With HSE06-D3(BJ) on r2SCAN+rVV10 geometries, we obtain for α-In2Se3-structured In2Te3 bilayer, back to back with the fourfold sides outermost, AbBcA BaCcB → AbBcA CbAaC sliding (sites labeled bottom to top, uppercase for anions and lowercase for cations) (remark: not checked against measurements; a layer's own planes slip at some shifts, so it may keep its form only by symmetry) a change in the electrostatic potential step (vacuum above minus below) of -94.0 mV and a switchable 2D polarization (half the magnitude of the change in the vertical dipole per area) of 0.416 pC/m.
With DFT-LDA, we obtain for a parallel bilayer of H-WTe2 on ZrS2 sliding from AbC AbA to AbC BcB stacking (sites lettered from the bottom, anions in capitals, strained to a common lattice) (remark: not checked against measurements; rough, as the gap is nearly or fully closed) a change in the electrostatic potential step (vacuum above minus below) of -96.7 mV, a switchable 2D polarization (half the magnitude of the change in the vertical dipole per area) of 0.428 pC/m, a sliding barrier (out of AbC AbA stacking) of 36.82 meV per unit cell, a sliding barrier per area (out of AbC AbA stacking) of 3.405 meV/Å², a sliding barrier (out of AbC BcB stacking) of 8.43 meV per unit cell and a peak interlayer shear stress (out of AbC AbA stacking) of 741 MPa.